Calculated properties

HSE06-D3(BJ)//r2SCAN+rVV10 gives the ligand transfer O* + WOF4 → O-WOF3* + F*, which hands F to a top Hf atom (originally bonded to 6 O) on unmodified (-111) face of monoclinic-phase HfO2 (periodic surface cell, 1.31 nm² in area) (remark: not checked against measurements) an adsorption energy before reaction (negative if bound) of -3.33 eV and a reaction energy (from the separated reactants to the product) of -3.01 eV.
DFT-r2SCAN predicts that antimony vacancies in B3 AlSb (q = +1) (remark: a lower structure may have been missed; this charge state may not be the stable one) has a distance from the vacant site to Al (the 2 nearest Al) of 2.15 Å and a distance from the vacant site to Al (the 3rd to 4th nearest Al) of 3.14 Å.
PBEsol ΔSCF on HSE06 geometries predicts that an N atom (bonded to 3 Si at 1.71 to 1.76 Å; 3.9 Å from the defect's centre; 4.3 Å into the amorphous Si3N4 from the interface) at an N vacancy (charge +1; 3.6 Å into the amorphous Si3N4 from the interface) in a stack of Si3N4 on Si(111) (remark: atoms' shifts narrowly missed their lab check; one small model of the interface; atoms move off their sites) has a core-level N 1s binding-energy shift (relative to the mean line inside the amorphous Si3N4 without the defect) of 0.73 eV, an initial-state part of the N 1s shift (relative to the mean line inside the amorphous Si3N4 without the defect) of 0.80 eV and a final-state (screening) part of the N 1s shift (relative to the mean line inside the amorphous Si3N4 without the defect) of -0.07 eV.
r2SCAN+rVV10 gives the band of the C-C stretch of CH3 bonded to C (mixed with the rock of CH3 bonded to C; skeletal bend at C bonded to three C and O; the higher in wavenumber of 2 such; 2 modes per cell) at the reacting site after the step O-HfCl3* + tBuOH → O-HfCl2(OtBu)* + HCl (earlier: HfCl4 binds at O-H and loses Cl as HCl) on α-cristobalite SiO2(101) with a single-silanol density of 4.9 nm⁻² (computational cell 1.6 nm² in area) (remark: the product may have lower forms) a mean length of the stretching bonds of 1.522 Å, a Cartesian force constant between the bond's two atoms (along the bond) of 17.7 eV/Å² and a share of the named motion in the band of 54 %.
r2SCAN+rVV10 gives a 4-atom gold nucleus on the surface of monolayer MoSe2 (without surface reaction) (remark: this method missed its lab check; the flat form isn't level) an energy of the heaped or upright form less the flat-lying form of -0.94 eV.
HSE06 ΔSCF on r2SCAN+rVV10 geometries gives a C atom (in C3H9Si; bonded to 3 H and Si; one of 3 alike) of reacted SiHMe3 (split into C3H9Si (on O) and OH (with O from the slab, with no bond to the surface)) on bare Cu2O(111) (coverage 0.81 per nm²) (remark: not checked against measurements; another termination may be more stable; the surface is metastable, as it has a lower form; includes a rearrangement of the slab; other products may be lower) a core-level C 1s binding-energy shift (relative to C bonded to 3 H and Si in gaseous SiHMe3) of -0.40 eV.
DFT-r2SCAN predicts that an O atom (bonded to 1 In and 2 Ga; 2.53 Å from the defect) at an O vacancy holding one H (charge -1; as H on metal; the missing O was bonded to 3 In and 1 Ga; nearest metals In at 1.6 Å, Ga at 1.7 Å, In at 2.4 Å, In at 2.4 Å and Ga at 3.6 Å) in In-Ga-O in the amorphous phase (In:Ga at. ratio 1:1) (remark: not checked against measurements; a learned potential made the glass; metals trap two of the electrons, and in HSE06 such forms are almost never as stable as charge +1; without the cell's charged background, about 0.2 eV higher per unit of positive charge; with the core hole its sign may differ) has an initial-state O 1s binding-energy shift (relative to its element's mean in the defect-free film) of 0.50 eV and an initial-state O 1s binding-energy shift (relative to the same atom without the defect) of 0.06 eV.
RPBE on rescaled r2SCAN geometries predicts that a pair of substitutional manganese (replacing iridium) and interstitial hydrogen atoms in Ir (space group Fm-3m) (108-site supercell, pair separation 4.30 Å, 1 common host neighbor, H coordinated by 6 Ir) (remark: not checked against measurements) has a binding energy (positive if they attract) of 0.017 eV.
r2SCAN+rVV10 on rescaled rev-vdW-DF2 geometries predicts that Sc in place of one Ni atom 0.3 Å below the Ni/Si-terminated NiSi(111) surface (axes b < a < c, Sc relaxes off the site) (remark: the same calculation in rev-vdW-DF2 missed its lab check on pure metals; a host atom moved far off its site) has a substitution energy (Sc taken from solid Sc, Ni returned to ferromagnetic solid Ni) of -0.25 eV.
DFT-r2SCAN gives an N dangling bond (backed by two Si and one Ga) with added H near the interface of Si3N4 on the polar faces of Al0.25Ga0.75N (1.3 Å into the amorphous Si3N4 from interface 1, the metal face, (0001), of Al0.25Ga0.75N against Si3N4) (remark: one site in one model; this method missed its lab check) a N-H bond length (charge state 0) of 1.048 Å, a harmonic N-H stretch wavenumber (charge state 0) of 2918 cm-1, an anharmonic N-H stretch wavenumber (charge state 0) of 2577 cm-1, a harmonic N-D stretch wavenumber (charge state 0) of 2133 cm-1 and an anharmonic N-D stretch wavenumber (charge state 0) of 1956 cm-1.
ωB97M-V//ωB97X-D3(BJ) predicts that the gas-phase dissociation ScH(tBu)2⁻ (rearranged) → ScH(tBu)⁻ + tBu (remark: not checked against measurements; spin-contaminated) has a dissociation energy at 0 K of 2.40 eV.
r2SCAN with semicore states gives an O atom (bonded to 2 In and 1 Ga at 1.88 to 2.16 Å) in In-Ga-O in the amorphous phase (In:Ga at. ratio 1:2) (melt-quench model no. 5, without defects) (remark: such values missed their lab check; a learned potential made the glass) a quadrupole coupling C_Q of ¹⁷O of 4.25 MHz.